compound	symmetry	system	functional	result
C8H7BrO2	P-1, triclinic	at a pressure of 8 GPa	r2SCAN+D3(BJ)	maximum first-shell bond length around carbon 1.452 Å; volume change -23.32 %
C12H20CoN2O12	C2/m, monoclinic	at a pressure of 1.5 GPa	rVV10	maximum first-shell bond length around carbon 1.503 Å; volume change -6.445 %
C18H14O2Se2	P-1, triclinic	biaxially strained by -1.5% in the (001) plane	HSE06+D3	maximum first-shell bond length around carbon 1.423 Å; lattice strain Δd/d0 of the (001) planes 1.681 %
C8H18N2Te4	C2/m	-	r2SCAN+D3(BJ)	maximum first-shell bond length around carbon 1.494 Å
C6H11F6N2P	P21/c, monoclinic	-	r2SCAN+D3(BJ)	maximum first-shell bond length around carbon 1.090 Å
Cr2Mo2C3	C2/m, monoclinic	-1.5% [010] uniaxial strain	r²SCAN	maximum first-shell bond length around carbon 2.177 Å; average transverse strain 0.355 %
C10H12O8	P-1	at 2 GPa	HSE06+D3	maximum first-shell bond length around carbon 1.493 Å; volume change -10.54 %
post-aragonite CaCO3	Pmmn	at 4 GPa	r²SCAN	maximum first-shell bond length around carbon 1.299 Å; volume change -4.800 %
C12H12N2Te2	P-1, triclinic	at a pressure of 3 GPa	HSE06+D3	maximum first-shell bond length around carbon 1.485 Å; volume change -16.24 %
C6H8N2O2	P21/c	at 2 GPa	HSE06+D3	maximum first-shell bond length around carbon 1.471 Å; volume change -10.06 %
V2Ti2C3	C2/m, monoclinic	biaxially strained by -2.25% in the (001) plane	r²SCAN	maximum first-shell bond length around carbon 2.142 Å; lattice strain Δd/d0 of the (001) planes 1.261 %
C12H4F4Cl2Se2	P-1	-1% uniaxial strain along [010]	HSE06+D3	maximum first-shell bond length around carbon 1.392 Å; average transverse strain 0.485 %
C18H16N2O4	P-1, triclinic	biaxially strained by -1% in the (100) plane	HSE06+D3	maximum first-shell bond length around carbon 1.474 Å
C7H12Cl6N6O6	C2, monoclinic	at a pressure of 3 GPa	r2SCAN+D3(BJ)	maximum first-shell bond length around carbon 1.785 Å; volume change -11.58 %
C12H4Cl4S4	P21/c, monoclinic	at a pressure of 1 GPa	r2SCAN+D3(BJ)	maximum first-shell bond length around carbon 1.415 Å; volume change -6.305 %
C6H6INO	P21, monoclinic	at a pressure of 0.5 GPa	HSE06+D3	maximum first-shell bond length around carbon 1.501 Å; volume change -4.450 %